Relaxed structures from a DFT study of interstitial H in amorphous In-W oxide (In:W = 14:1)

They can include metastable forms and reference structures, such as a clean host or a free molecule. Learned potentials proposed many of the starting structures, and made any amorphous part.

A periodic cell (HIn56O96W4, charge -1), relaxed in HSE06:
157
Lattice="12.7245 0 0 0 12.7245 0 0 0 12.7245" pbc="T T T"
In 11.555 1.712 0.037
O 7.812 0.018 0.227
O 0.87 2.683 0.151
O 4.033 3.546 0.428
O 11.054 3.673 0.399
W 6.425 6.802 0.442
In 5.622 12.667 0.429
In 2.022 0.921 0.453
In 8.95 4.275 0.534
In 1.755 6.401 0.467
O 5.172 8.087 0.545
O 6.917 4.93 0.607
O 12.532 5.801 0.734
O 1.249 10.416 0.831
H 5.757 10.716 0.928
O 3.657 12.546 1.014
O 11.526 8.365 1.21
In 12.246 11.723 1.174
O 2.114 4.85 1.749
O 11.097 0.724 1.796
O 8.644 2.553 1.766
In 0.139 3.928 1.769
O 7.446 7.292 1.843
O 8.394 10.305 1.776
In 10.875 6.498 1.958
O 1.197 0.027 2.206
In 8.309 0.568 2.221
W 3.733 3.779 2.161
In 0.508 9.067 2.231
O 2.582 2.414 2.349
O 1.665 7.447 2.258
O 4.859 5.6 2.353
O 9.314 5.144 2.545
O 6.271 12.581 2.527
In 6.428 10.377 2.663
In 2.957 11.486 2.661
O 11.813 10.524 2.931
O 5.075 2.93 2.998
O 12.219 5.356 3.322
In 9.714 10.014 3.363
O 4.478 10.205 3.387
O 12.64 2.667 3.516
O 9.993 7.785 3.517
In 8.468 3.38 3.648
In 8.195 6.631 3.676
O 1.778 10.083 3.849
O 9.484 12.3 3.757
In 11.158 0.957 3.857
In 1.568 1.379 3.881
O 3.173 4.727 3.94
In 1.383 6.211 3.911
W 4.764 6.294 4.043
In 5.456 1.062 4.066
O 7.558 1.518 4.109
O 6.11 7.419 4.113
O 3.398 0.313 4.172
O 3.367 7.364 4.341
O 7.72 10.159 4.393
O 10.223 2.716 4.741
O 7.66 4.887 4.746
O 0.136 0.082 4.817
In 0.056 10.6 4.864
O 0.168 7.782 5.014
In 11.947 4.113 5.065
In 3.566 9.481 5.093
O 10.759 9.773 5.299
In 7.982 12.269 5.335
O 5.093 5.331 5.513
In 10.746 7.54 5.516
In 3.59 3.755 5.705
O 1.07 5.12 5.744
O 5.928 12.339 5.696
O 4.854 2.122 5.84
O 2.029 2.269 5.808
O 8.449 7.304 5.756
O 10.777 5.457 6.167
O 10.739 0.244 6.339
In 7.531 9.079 6.311
In 3.317 0.646 6.422
O 3.224 11.202 6.393
O 5.44 9.284 6.46
In 9.807 2.077 6.679
In 7.364 5.592 6.676
O 2.735 8.42 6.749
O 8.08 1.046 6.78
In 0.917 7.27 6.89
O 0.099 10.884 6.936
In 0.004 0.567 6.953
O 12.137 2.72 6.982
O 8.469 10.884 6.966
In 10.558 11 6.957
In 5.218 11.261 7.327
In 6.311 1.783 7.383
In 1.163 3.805 7.635
O 11.335 7.722 7.58
O 6.547 3.87 7.655
O 3.21 4.186 7.664
O 5.875 6.588 7.848
O 1.811 0.312 7.867
In 4.429 8.139 8.049
In 1.998 10.498 8.025
O 4.689 0.607 8.159
O 0.505 5.728 8.296
In 10.828 5.754 8.272
O 8.023 8.569 8.377
O 9.609 2.885 8.486
O 8.675 5.7 8.502
O 1.092 8.551 8.742
In 4.781 4.942 8.811
O 4.02 10.172 8.8
O 10.595 10.551 8.941
O 6.398 10.959 9.033
O 11.995 0.427 9.12
In 11.836 8.914 9.24
In 8.445 10.336 9.31
In 7.955 3.815 9.378
O 3.465 6.686 9.43
O 6.867 1.837 9.507
In 11.372 2.445 9.501
O 0.883 2.731 9.544
In 7.247 7.082 9.588
In 1.269 0.515 9.924
O 11.18 4.472 9.886
In 1.359 6.743 9.935
O 5.541 8.412 9.944
O 1.592 11.21 9.942
O 6.443 5.113 10.142
In 4.817 1.376 10.195
O 4.213 3.47 10.299
O 11.833 7.138 10.504
W 5.269 10.425 10.48
O 8.819 12.001 10.516
In 11.031 11.898 10.671
O 4.911 12.131 11.009
O 10.408 1.387 11.097
In 2.228 3.37 11.138
O 9.236 9.281 11.137
O 12.199 9.812 11.102
In 8.119 1.217 11.183
O 2.78 1.316 11.162
In 4.147 7.624 11.341
O 8.241 3.331 11.448
O 1.388 5.208 11.365
O 3.774 9.783 11.402
In 1.568 9.962 11.563
O 6.642 10.187 11.553
In 11.617 5.281 11.683
O 7.366 7.231 11.749
O 2.018 7.836 11.718
In 5.795 3.913 11.857
O 5.889 1.739 12.031
In 10.794 8.333 12.032
O 0.228 0.161 12.052
O 4.857 5.893 12.235
In 8.607 10.789 12.48
O 9.987 6.247 12.668
O 10.622 11.399 12.659

A periodic cell (HIn56O96W4, charge -1), relaxed in r2SCAN:
157
Lattice="12.7245 0 0 0 12.7245 0 0 0 12.7245" pbc="T T T"
O 9.905 6.088 0.023
O 10.56 11.568 -0.001
In 11.559 1.765 0.127
O 7.852 0.134 0.183
O 0.904 2.75 0.173
O 4.152 6.506 0.165
H 11.601 8.676 0.188
O 3.994 3.83 0.294
In 2.068 0.926 0.406
O 11.082 3.751 0.433
In 5.686 12.719 0.392
In 2.027 6.418 0.515
In 8.867 4.255 0.605
O 6.798 5.003 0.582
O 12.632 5.941 0.721
O 1.327 10.444 0.884
O 3.705 12.41 0.861
W 6.091 6.875 1.001
O 11.461 8.495 1.136
In 12.244 11.744 1.162
O 5.507 8.447 1.713
O 8.627 2.525 1.766
In 0.175 4.019 1.771
O 7.694 7.121 1.802
O 8.318 10.308 1.762
O 11.056 0.742 1.866
In 10.888 6.525 1.911
O 2.151 4.887 2.039
O 1.209 0.051 2.142
W 3.856 3.716 2.091
In 8.393 0.476 2.167
O 2.692 2.354 2.207
In 0.505 9.081 2.229
O 1.708 7.513 2.273
O 5.065 5.663 2.386
O 6.266 12.293 2.391
O 5.261 2.693 2.542
In 2.921 11.418 2.543
O 9.374 5.068 2.639
In 6.408 10.104 2.746
O 11.813 10.534 2.909
O 12.197 5.424 3.325
In 9.722 10.009 3.326
O 4.462 10.307 3.445
O 12.657 2.686 3.486
O 10.076 7.796 3.463
In 8.414 3.308 3.67
In 8.282 6.559 3.714
In 1.571 1.371 3.791
O 1.769 10.075 3.843
O 9.505 12.243 3.768
In 5.426 0.933 3.93
In 11.139 0.963 3.928
O 3.741 4.476 3.899
In 1.37 6.275 3.904
O 3.394 0.281 4.045
O 7.504 1.382 3.963
W 4.827 6.203 4.215
O 3.422 7.295 4.324
O 6.222 7.308 4.282
O 7.768 10.062 4.394
O 7.413 4.82 4.672
O 0.158 0.073 4.782
O 10.202 2.746 4.771
In 0.051 10.624 4.85
In 11.994 4.108 5.034
O 0.206 7.796 5.013
In 3.535 9.507 5.086
O 10.766 9.787 5.288
In 8.016 12.316 5.331
O 1.324 4.882 5.546
In 10.777 7.554 5.512
O 4.794 2.159 5.675
O 8.552 7.238 5.737
O 5.951 12.364 5.684
O 1.931 2.118 5.774
In 3.354 3.737 5.77
O 4.859 5.454 5.846
O 10.963 5.503 6.216
O 10.77 0.283 6.324
In 3.329 0.62 6.332
In 7.583 9.071 6.259
O 5.465 9.331 6.425
O 3.244 11.224 6.369
O 8.078 1.25 6.608
In 7.347 5.576 6.626
In 9.883 2.143 6.771
O 2.722 8.478 6.767
In 0.068 0.625 6.92
O 0.13 10.899 6.928
O 12.12 2.769 6.99
In 0.805 7.593 6.994
O 8.493 10.979 6.952
In 10.615 11.003 6.982
In 6.265 1.84 7.242
In 5.246 11.29 7.346
O 11.376 7.884 7.575
O 6.452 3.909 7.651
In 1.059 3.89 7.755
O 3.129 4.055 7.783
O 1.851 0.286 7.887
O 5.938 6.659 7.857
In 4.48 8.221 8.007
O 4.694 0.65 8.05
In 1.997 10.63 8.066
O 8.079 8.628 8.241
O 8.698 5.563 8.313
O 0.556 5.873 8.255
In 10.833 5.901 8.356
O 9.533 2.687 8.671
In 4.785 4.937 8.738
O 3.987 10.194 8.782
O 1.044 8.641 8.89
O 10.596 10.571 8.974
O 12.008 0.448 9.115
O 6.404 11.05 9.135
In 8.434 10.416 9.227
O 6.832 1.874 9.44
In 7.909 3.845 9.354
O 3.59 6.722 9.405
In 7.252 7.12 9.486
In 11.733 8.915 9.507
In 11.376 2.439 9.597
O 0.875 2.761 9.589
In 1.277 0.564 9.941
O 11.254 4.473 9.881
In 1.527 6.786 9.895
O 5.622 8.614 9.915
O 1.655 11.281 10.012
In 4.768 1.462 10.068
O 6.358 5.178 10.192
O 4.23 3.541 10.308
O 11.205 7.064 10.341
W 5.179 10.567 10.536
O 8.854 12.055 10.472
O 4.456 12.174 10.625
In 11.089 11.902 10.714
In 8.189 1.239 11.064
O 8.99 9.396 11.106
O 2.781 1.405 11.172
O 10.42 1.423 11.183
In 2.25 3.436 11.178
In 4.265 7.672 11.247
O 12.199 9.977 11.215
O 1.365 5.269 11.336
In 9.188 7.354 11.29
O 8.138 3.351 11.465
O 3.798 9.742 11.494
In 1.554 9.966 11.574
In 11.734 5.327 11.684
O 1.948 7.876 11.652
In 5.894 3.845 11.839
O 5.794 1.687 11.939
O 6.328 10.776 11.95
O 0.226 0.213 12.078
O 6.431 7.436 12.079
In 8.609 10.869 12.485

A periodic cell (HIn56O96W4, charge -1), relaxed in HSE06:
157
Lattice="12.7245 0 0 0 12.7245 0 0 0 12.7245" pbc="T T T"
O 9.896 6.091 0.021
In 11.577 1.766 0.1
O 7.849 0.132 0.188
O 0.905 2.742 0.16
O 4.133 6.542 0.19
H 11.596 8.645 0.225
O 4.046 3.829 0.324
In 2.068 0.92 0.402
O 11.083 3.743 0.414
In 5.678 12.702 0.376
In 2.008 6.426 0.512
In 8.864 4.252 0.615
O 6.795 5.002 0.58
O 12.62 5.928 0.7
O 1.296 10.431 0.852
O 3.705 12.409 0.86
W 6.08 6.869 1.022
In 12.259 11.743 1.144
O 11.483 8.47 1.171
In 0.172 4.016 1.75
O 5.533 8.444 1.739
O 11.137 0.748 1.836
O 8.656 2.517 1.789
O 7.675 7.089 1.825
O 8.324 10.329 1.774
In 10.887 6.513 1.911
O 2.142 4.873 1.986
O 1.242 0.033 2.147
W 3.831 3.726 2.096
In 8.328 0.482 2.181
O 2.686 2.356 2.195
In 0.527 9.097 2.233
O 1.667 7.487 2.291
O 5.049 5.664 2.396
O 6.246 12.301 2.385
O 5.217 2.728 2.618
O 9.379 5.064 2.629
In 2.95 11.446 2.565
In 6.412 10.113 2.757
O 11.813 10.538 2.898
O 12.197 5.408 3.311
In 9.724 10.011 3.334
O 12.667 2.694 3.471
O 10.075 7.785 3.474
O 4.461 10.299 3.453
In 8.444 3.299 3.683
In 8.293 6.545 3.727
In 1.574 1.375 3.781
O 1.763 10.098 3.848
O 9.499 12.284 3.756
In 11.147 0.99 3.872
O 3.663 4.523 3.894
In 1.343 6.268 3.925
In 5.422 0.945 3.954
O 7.484 1.395 3.962
O 3.403 0.291 4.051
W 4.795 6.215 4.208
O 6.211 7.269 4.276
O 3.411 7.315 4.363
O 7.774 10.06 4.387
O 7.516 4.804 4.717
O 0.128 0.107 4.776
O 10.222 2.723 4.775
In 0.042 10.673 4.829
In 11.999 4.105 5.028
O 0.202 7.757 5.044
In 3.53 9.527 5.102
O 10.783 9.792 5.28
In 8.03 12.333 5.342
O 1.301 4.86 5.539
In 10.776 7.547 5.516
O 1.96 2.115 5.747
O 4.799 2.155 5.695
O 8.541 7.254 5.739
O 5.972 12.358 5.688
In 3.367 3.73 5.757
O 4.899 5.423 5.801
O 10.971 5.498 6.215
In 3.331 0.632 6.348
In 7.584 9.087 6.258
O 10.774 0.263 6.38
O 5.466 9.335 6.432
O 3.262 11.245 6.377
O 8.076 1.28 6.59
In 7.343 5.575 6.637
In 9.898 2.122 6.773
O 2.713 8.519 6.794
In 0.06 0.625 6.923
O 0.143 10.899 6.904
O 8.506 10.982 6.932
O 12.141 2.761 6.981
In 0.798 7.608 7.012
In 10.62 10.984 6.984
In 6.273 1.849 7.254
In 5.256 11.296 7.346
O 11.365 7.867 7.578
In 1.062 3.907 7.742
O 6.445 3.907 7.663
O 3.129 4.093 7.754
O 1.838 0.295 7.875
O 5.925 6.648 7.866
In 4.49 8.23 8.017
O 4.708 0.664 8.052
In 2.004 10.623 8.051
O 0.587 5.883 8.25
O 8.048 8.646 8.235
O 8.694 5.542 8.302
In 10.817 5.893 8.35
O 9.555 2.717 8.651
In 4.781 4.928 8.754
O 3.997 10.199 8.771
O 1.023 8.625 8.901
O 10.584 10.544 8.964
O 12.016 0.447 9.139
O 6.405 11.037 9.133
In 8.43 10.401 9.249
In 7.907 3.837 9.356
O 3.604 6.732 9.421
O 6.847 1.87 9.453
In 7.252 7.118 9.479
In 11.718 8.893 9.51
In 11.382 2.442 9.589
O 0.878 2.757 9.561
In 1.281 0.547 9.934
O 11.291 4.478 9.866
In 1.549 6.778 9.893
O 5.612 8.617 9.928
O 1.661 11.268 9.988
In 4.775 1.463 10.074
O 6.351 5.141 10.192
O 4.208 3.525 10.308
O 11.166 7.06 10.336
W 5.169 10.568 10.523
O 8.864 12.057 10.469
O 4.455 12.17 10.591
In 11.084 11.891 10.698
In 8.205 1.234 11.071
O 8.974 9.401 11.135
O 2.766 1.398 11.163
O 10.429 1.435 11.171
In 2.221 3.421 11.15
O 12.196 9.991 11.175
O 1.38 5.266 11.326
In 9.151 7.348 11.289
In 4.264 7.681 11.263
O 8.142 3.338 11.473
O 3.791 9.746 11.471
In 1.538 9.96 11.55
O 1.938 7.877 11.647
In 11.705 5.335 11.676
In 5.906 3.833 11.843
O 5.784 1.678 11.942
O 6.305 10.797 11.935
O 0.245 0.211 12.079
O 6.406 7.433 12.113
In 8.63 10.879 12.5
O 10.577 11.571 12.706
